+0.7% strained Rh₃Au/Os(0001) surface at 10000 Pa and 110 °C by RPBE => E_exch with layer 2 (minimum) 1.03 eV, O + H activation energy Ea 1.29 eV
tantalum oxyphosphate in P4/nmm by PBEsol => formation energy -2.6 eV atom⁻¹
Cu1 Rh1 Te2 in P3̄m1 by r²SCAN => theoretical electronic band gap 0.0 eV
Mg2Ni4Cu2B in I4/mmm by r²SCAN => magnetic moment per atom 0.0 μB per atom
tetragonal calcium tungsten oxide, lanthanum on the calcium site (La_Ca) by the study of a defect in HSE06 (on r²SCAN's structures) => dopant donor ionisation energy from the conduction-band edge calculated with HSE06 0.75 eV, deepest defect level from the nearest band edge (HSE06) 0.75 eV
MAX-phase Zr₂InN(101̄1) by r²SCAN+rVV10 => E_surf 1.8 J m⁻²
SiO2: α-quartz with 1 O, 1 P and 3 H added, and 1 Si removed, in charge state +1, structure 201a10 by PBEsol => energy relative to the starting structure -0.92 eV
LiAlSnO4 in Imma, (010) surface by r²SCAN => E_surf 1.5 J m⁻²
stack of Ag₃Cu on platinum on gold (111) at 190 °C under a strain of −0.2% by RPBE => εd -3.70 eV, E_exch with layer 2 (minimum) 0.05 eV, energy change upon adsorption of CO -0.630 eV
Bi1 F6 Tl1 in R3̄ by r²SCAN+rVV10 => mass density 6.96 g/cc, E_compound − E_competing phases 253 meV per atom, crystal binding energy relative to isolated atoms 3.40 eV atom⁻¹
10^18.65 cm⁻³ Na-doped SnSe from growth at 540 °C and anion share 1 by r²SCAN (remark: in holes, at the solubility limit) => log10 doping limit (cm⁻³) 20.45
Hg1 Nb1 O3 in P1̄ by r²SCAN+rVV10 => magnetic moment per atom 0.0 μB per atom
As6 Ni7 Sb2 in P3̄m1 by r²SCAN => theoretical electronic band gap 0.0 eV
Cl1 F1 Mn1 in P3m1 by r²SCAN+rVV10 => maximum atomic magnetic moment μ_max 4.23 μB, μ0M 0.00 T, E(lowest non-FM order) − E(FM) -0.9 meV per magnetic atom
Mn8 O21 Sr8 in P2/m by r²SCAN+U => mass density 5.41 g/cc, E_compound − E_competing phases 17 meV per atom
Cs1 Ga1 Ir2 Si1(001) in I4mm by PBE => E_surf 0.3 J m⁻²